Computed values

Formula & Space group & Case & Theory & Remark & Result \\
\hline
BaCdCoF$_6$ & No. 163 & - & r²SCAN+U & - & volume 16.9 Å3/atom \\
zincblende boron phosphide & - & $\mathrm{P_{i}}$ & r²SCAN with HSE06 band edges & - & transition level ε(+1/0) measured from the VBM 0.57 eV; transition level ε(+1/0) measured down from the CBM 1.39 eV; transition level ε(0/-1) measured from the VBM 1.24 eV; transition level ε(0/-1) measured down from the CBM 0.72 eV \\
MgNi4O5(O2)2 & P2/c & - & r2SCAN & - & formation energy from the elements -0.94 eV per atom \\
B6As & R-3m & Sn on As's site & r²SCAN with HSE06 band edges & further charges may be stable & transition level ε(0/-1) measured from the VBM 1.27 eV; transition level ε(0/-1) measured down from the CBM 2.13 eV \\